| Crystal | Symmetry | Case | Theory | Remark | Result |
|---|---|---|---|---|---|
| Sb2Se2Te | #166 | -1% uniaxial strain along [11-20] | HSE12s+SOC | - | theoretical direct band gap 0.458 eV |
| Y2H2SeS3 | #6 | - | DD-r2SCANH | - | theoretical energy band gap 3.71 eV |
| ordered In0.6Al0.4P0.4As0.6 | #160 | - | PBEsol | - | directionally averaged hole effective mass (harmonic mean) 0.119 mₑ; GH 32.67 GPa; Hill Young's modulus EH 84.13 GPa; elastic stiffness c11 115.5 GPa; elastic stiffness c12 43.73 GPa |
| Sc3Hf2AlRh6 | Immm | -1.2% biaxial strain in the (010) plane | MACE-MPA-0 (machine-learned potential) | - | average volume per atom 16.3 Å^3/atom |
| ordered K0.5Cs0.5AlSi | #99 | - | MACE-MPA-0 (machine-learned potential) | without LO-TO splitting | ω_max(Γ) 301 1/cm |
| LaTiPt2Al | I-4m2 | - | WC | - | electronic DOS in a window of about ±0.2 eV centered on the Fermi energy 1.066 states/eV per atom |
| Sr3AlPO3 | #194 | - | SevenNet-0 (machine-learned potential) | - | average volume per atom 22.0 Å^3/atom |
| B2 MnPd | Pm-3m | -2% biaxial strain in the (110) plane | mBEEF | not the ground state; doubtful | average Fermi velocity 5.782 10⁵ m/s |
| Ba3AsBr3 | #221 | - | r2SCAN+D3(BJ) | - | lowest zone-center optical phonon frequency (negative if imaginary) 25.81 1/cm; optical birefringence (extraordinary minus ordinary) 0.000 |
| NaAgTiF6 | #149 | - | HSE06 | - | B0 26 GPa |
| Zn2Si | #225 | - | r²SCAN | - | largest normal-mode wavenumber at the simulation cell's Brillouin-zone center 313.8 1/cm |
| Sn5C3Ge2 | I-4m2 | - | HSE06 | - | theoretical energy band gap 0.00 eV |
| MnNi2CuN | #123 | - | HSE06 | not the ground state | lowest zone-center optical phonon frequency (negative if imaginary) 120.4 1/cm |
| Ca2SCl2 | #166 | - | rev-vdW-DF2 | - | lowest zone-center optical phonon frequency (negative if imaginary) 90.33 1/cm; mean κ_lat (T = 300 K) 5.813 W/(m·K); κ_lat ⊥ c at 300 K 8.081 W/(m·K); average κL at 300 K (isotopically pure) 5.926 W/(m·K) |
| ordered AgGa0.5Al0.5S2 | #82 | - | PBEsol0 | - | theoretical energy band gap 3.29 eV |
| Mg2GaBiO6 | #146 | -1.5% biaxial strain in the (10-10) plane | PBEsol | - | strain energy Es 4.348 meV atom⁻¹; mean biaxial stress (tension positive) -4.265 GPa |